DFT results

crystal & symmetry & system & functional & remark & result & expt. \\
\hline
LaPd2Zn & P63/mmc & neutral La vacancy, 32-atom cell & GGA-PBE & - & average DOS within approximately ±0.4 eV of the Fermi level 0.451 states/eV per atom & - \\
trigonal C$_2$SiW & P3m1, #156 & $\mathrm{N_{C}}$ (next to 3 Si and 1 W), 1 in 18 & GGA-PBEsol & - & lattice parameter a 3.068 Å; cell length c 5.628 Å; average distance from the dopant site to its 4 nearest neighbors 1.926 Å; lattice volume change on a per-atom basis -0.702 % & - \\
orthorhombic CrLiNaO$_4$ & Cmcm, #63 & - & PET-OMAD-S (machine-learned potential) & - & cell volume per atom 12.5 Å³ per atom & - \\
monoclinic silica (SiO$_2$) & P2$_1$, #4 & (100) surface, 13.0 Å film & GGA-PBEsol & - & conduction band minimum below the vacuum level 4.85 eV & SiO2 (phase not stated): electron affinity = 0.9 eV \\
B2 RuZr & Pm$\bar{3}$m, #221 & neutral $\mathrm{Zr_{Ru}}$, 32-atom cell & r2SCAN meta-GGA & - & average DOS within approximately ±0.4 eV of the Fermi level 0.455 states/eV per atom & - \\
MoP2 & C2/m & - & optB88-vdW & - & average DOS within approximately ±0.4 eV of the Fermi level 0.276 states/eV per atom & - \\
tetragonal diiron boride (Fe$_2$B) & I4/mcm, #140 & (101) surface, 8.0 Å film & r2SCAN meta-GGA & doubtful & electron work function 4.18 eV & Fe2B (I4/mcm): work function = 3.3 eV \\
rhombohedral AsCdIZn & R3m, #160 & - & GGA-PBEsol & - & lattice parameter a 4.430 Å; cell length c 21.39 Å; ρ 5.204 g/cm3; nearest-neighbor distance averaged over all atoms 2.525 Å; shortest interatomic distance 2.337 Å & - \\
rhombohedral ordered Sc$_{0.75}$Al$_{0.25}$N & R$\bar{3}$m, #166 & (11$\bar{2}$0) surface, 7.8 Å film & GGA-PBE & - & surface energy σ 2.63 J m-2 & - \\
NaKRb₂S₆ & Cm, no. 8 & - & GGA-PBEsol & - & ρ 2.689 g/cm3; nearest-neighbor distance averaged over all atoms 2.512 Å; lattice parameter a 9.703 Å; lattice parameter b 7.296 Å; cell length c 7.422 Å; β (conventional cell) 90.11 deg & - \\
HfZr7N8 & C2/m & neutral Zr vacancy (site 4 of 4), 32-atom cell & GGA-PBE & - & average DOS within approximately ±0.4 eV of the Fermi level 0.282 states/eV per atom & - \\
tetragonal Rh$_2$Si$_2$Th & I4/mmm, #139 & (100) surface, 8.1 Å film & r2SCAN+SOC & doubtful & average DOS within approximately ±0.2 eV of the Fermi level 0.403 states/eV per atom & - \\
Cd2Zn3S4Se & R3m & (11-20) surface, 5.9 Å film & GGA-PBEsol & - & conduction band minimum below the vacuum level 3.93 eV & - \\
rhombohedral GeSb$_2$Se$_4$ & R3m, #160 & isolated sheet, 1 layer & r2SCAN+rVV10 & doubtful & ionization potential 5.82 eV & - \\
tetragonal ordered HfGe$_{0.5}$Si$_{0.5}$O$_4$ & I$\bar{4}$, #82 & - & GGA-PBE & - & cell volume per atom 10.2 Å³ per atom & - \\
monoclinic Cd$_2$N$_4$WZn & Pc, #7 & - & GLLB-SC & - & reciprocal of the direction-averaged inverse hole effective mass 1.388 m_e & - \\